m-zirconium oxide, complex of substitutional niobium on the zirconium site and substitutional yttrium on the zirconium site, charge -1, spin 1/2, about C1 symmetry, nucleus: O with 1 Nb at 2.02 Å and 2 Zr at 2.09 to 2.14 Å, 2.02 Å from the atom with the most spin by r²SCAN on HSE06 geometries (remark: in a test radical the isotropic part was over 25% off the all-electron value) => ¹⁷O Fermi contact term 0.13 MHz, anisotropic part b of the ¹⁷O hyperfine interaction (A∥ = a_iso + 2b) -3.22 MHz
corundum (aluminium oxide), complex of substitutional magnesium on the aluminum site and substitutional nitrogen on the oxygen site, charge -1, spin 1/2, about C1 symmetry, nucleus: O with 4 Al at 1.85 to 1.97 Å, 2.66 Å from the atom with the most spin by r²SCAN on HSE06 geometries (remark: in a test radical the isotropic part was over 25% off the all-electron value) => ¹⁷O Fermi contact term -13.2 MHz, anisotropic part b of the ¹⁷O hyperfine interaction (A∥ = a_iso + 2b) -5.17 MHz